Simulation summary

| Crystal | Space group | Case | Theory | Ionization potential [eV] |
|---|---|---|---|---|
| Na2KSb | Fm-3m | (110)-oriented surface, 5.4-Å-thick slab | r2SCAN meta-GGA | 2.66 |
| Al2InScN4 | P3m1 | (11-20)-oriented surface, 8.3-Å-thick slab | DFT (PBEsol) | 4.85 |
| ZrHgS2 | R-3m | (11-20) surface, 7.2 Å film | r2SCAN meta-GGA | 5.24 |
| Zr2Lu2O7 | C2/m | (110)-oriented surface, 5.4-Å-thick slab | HISS | 8.14 |